Simulation summary

MS1 predicts that a neutral Pd vacancy in Na2PdH4 (space group I4/mmm) (28-atom cell, from the pure elements) (remark: doubtful: it includes the strain energy of another functional's geometry) has an E_f of 2.04 eV.
DFT (PBEsol) predicts that a neutral O interstitial in Sc2MnPt9 (space group P4/mmm) (24-atom cell) has a maximum atomic displacement in the host lattice of 0.268 Å.
HSE06 hybrid DFT gives the (001) surface of IrBiTe (space group P213) (6.5 Å film) an E_vac − E_CBM of 4.21 eV.
BEEF-vdW predicts that tetragonal Sr2Ag3AlSn4 (space group P-4m2, tetragonal) has a density of electronic states g(E) within roughly 0.4 eV on either side of the Fermi level of 0.289 states/eV per atom.
DFT (PBEsol) predicts that the (001) surface of NaMoF6 (space group Fm-3m) (8.3 Å film) has a calculated Eg of 0.00 eV.
HSE06 hybrid DFT predicts that the monoclinic Y2PdGa2(010) surface (space group C2/m, monoclinic) (6.4 Å thick) has a calculated Eg of 0.00 eV.
DFT (PBEsol) predicts that rhombohedral Ta5W2 (space group R-3m, rhombohedral) has a mean atomic volume of 17.0 Å³ per atom.
rev-vdW-DF2 predicts that a two-dimensional structure of orthorhombic SiTe (space group Cmc21, orthorhombic) (3-layer stack) has an E_vac − E_CBM of 4.25 eV.
DFT (PBEsol) predicts that Zn substituting for Ga in InGaAsSb (space group P3m1) (1 in 9) has an a of 4.289 Å, a c of 7.101 Å, a mean distance between the dopant and its 4 nearest neighbours of 2.563 Å and an atomic volume change ΔΩ/Ω0 of -0.538 %.
DFT (PBEsol) predicts that MoW3Pt4 (space group Fmm2) has a formation enthalpy of -0.30 eV per atom.
HSE06 hybrid DFT gives rhombohedral MgIn4GaO8 (space group R3m, rhombohedral) a calculated Eg of 0.00 eV.
DFT (PBEsol) predicts that the monoclinic Ru5Rh(100) surface (space group C2/m, monoclinic) (12.3 Å thick) has a work function Φ of 5.19 eV.